First-principles data

We ran rVV10 on C<sub>4</sub>Cl<sub>4</sub>S<sub>3</sub> in P-1, #2 (2 GPa) and found that its directional harmonic mean hole mass ⟨1/m<sub>h</sub>*⟩⁻¹ is 3.214 m_e.

We ran SCAN on MnO<sub>6</sub>RaTe in P312, #149 (6 GPa) and found that its directional harmonic mean hole mass ⟨1/m<sub>h</sub>*⟩⁻¹ is 2.364 m_e and its largest local magnetic moment (spin contribution) is 2.695 μ_B.

We ran optB88-vdW on COTe in R3m, #160 (+2% uniaxial deformation along [11-20], cell otherwise fixed) (remark: doubtful) and found that its directional harmonic mean hole mass ⟨1/m<sub>h</sub>*⟩⁻¹ is 1.560 m_e.

We ran r²SCAN+rVV10 on CSe in Pnma, #62 (remark: doubtful) and found that its directional harmonic mean hole mass ⟨1/m<sub>h</sub>*⟩⁻¹ is 1.998 m_e.

We ran DFT (r2SCAN) on GeO<sub>5</sub>Sc<sub>2</sub> in C2/c, #15 (remark: doubtful) and found that its directional harmonic mean hole mass ⟨1/m<sub>h</sub>*⟩⁻¹ is 2.812 m_e.

When C<sub>14</sub>H<sub>18</sub>Br<sub>2</sub>At<sub>2</sub>N<sub>2</sub> in P-1, #2 (4.5 GPa) is calculated with DFT (r2SCAN) (remark: doubtful), the directional harmonic mean hole mass ⟨1/m<sub>h</sub>*⟩⁻¹ is 1.263 m_e.

We ran DFT (r2SCAN) on Al<sub>7</sub>NP<sub>6</sub> in R3m, #160 and found that its directional harmonic mean hole mass ⟨1/m<sub>h</sub>*⟩⁻¹ is 0.444 m_e.

We ran SOGGA on As4SO7 in P-1 (at 4.5 GPa) (remark: doubtful) and found that its directional harmonic mean hole mass ⟨1/m<sub>h</sub>*⟩⁻¹ is 1.028 m_e.

When C<sub>6</sub>H<sub>5</sub>ClN<sub>2</sub> in P-1, #2 is calculated with HISS (remark: doubtful), the directional harmonic mean hole mass ⟨1/m<sub>h</sub>*⟩⁻¹ is 3.290 m_e.

We ran DFT (PBEsol) on BIn<sub>3</sub>N<sub>8</sub>Y<sub>4</sub> in P3m1, #156 (10 GPa) and found that its directional harmonic mean hole mass ⟨1/m<sub>h</sub>*⟩⁻¹ is 4.463 m_e.

We ran DFT (PBEsol) on Cu4P3S4 in P-1 (on the lattice of Cu4P3Se4) and found that its directional harmonic mean hole mass ⟨1/m<sub>h</sub>*⟩⁻¹ is 1.377 m_e.

We ran mBEEF on indium(III) sulfide in Cc, #9 (-4.5% uniaxial deformation along [010], cell otherwise fixed) and found that its directional harmonic mean hole mass ⟨1/m<sub>h</sub>*⟩⁻¹ is 1.122 m_e.

We ran r²SCAN+D3(BJ) on Cl<sub>4</sub>H<sub>2</sub>Si<sub>2</sub> in P2<sub>1</sub>/c, #14 (remark: doubtful) and found that its directional harmonic mean hole mass ⟨1/m<sub>h</sub>*⟩⁻¹ is 5.845 m_e.

We ran TASK on nitrogen in P6<sub>3</sub>/mmc, #194 (biaxial ε<sub>∥</sub> = +2%, (0001) plane) (remark: doubtful) and found that its directional harmonic mean hole mass ⟨1/m<sub>h</sub>*⟩⁻¹ is 3.470 m_e.

We ran DFT (r2SCAN) on Cd2Sn3ZnO6 in P4mm and found that its directional harmonic mean hole mass ⟨1/m<sub>h</sub>*⟩⁻¹ is 0.583 m_e.

When an ultrathin sheet of Bi<sub>2</sub>Ge<sub>2</sub>Se<sub>5</sub> is calculated with DFT (LDA), the directional harmonic mean hole mass ⟨1/m<sub>h</sub>*⟩⁻¹ is 0.757 m_e.